Task: estimate the DFT-PBEsol result for a (0 0 1) slab of tetragonal Co$_{4}$Ge$_{6}$Mn in #121 (12.8 Å film).
Answer: WF 5.01 eV

Q: What does DFT-r2SCAN give for a (10$\bar{1}$0) slab of rhombohedral CaMgSc$_{2}$Zn$_{4}$ in #166 (4.1 Å film)?
A: The avg. NN distance r$_{NN}$ is 2.757 Å, the film thickness (nucleus to nucleus) is 4.151 Å and the minimum atomic pair distance r$_{min}$ is 2.649 Å.